We ran r2SCAN+rVV10 on the etch step (*Ge)2(*GeH)Ge(OH) + H2O(g) + H2O(g) → (*Ge)(*GeH)Ge(OH)2 + *GeH + H2O(g) (H2O breaking the Ge-Ge back bond, with a second H2O as the proton's relay) on (100) germanium with a 2×1 dimer reconstruction and every dimer atom singly H-terminated (supercell cross-section 1.28 nm²) and found that its lower bound on the imaginary frequency of the transition state is 885 1/cm.

When the reaction O-H* + O-SiH2Me* → (O)2SiHMe* + H2 (later ligand exchange; following O-H* + SiH3Me → O-SiH2Me* + H2; the grafted Si is bonded to one O of the surface) on amorphous SiO₂ with an areal OH density of 4.1 groups/nm² (periodic surface cell, 1.45 nm²) is calculated with r2SCAN+rVV10 (remark: one patch of a glass that a learned potential made), the lower bound on the imaginary frequency of the transition state is 963 1/cm.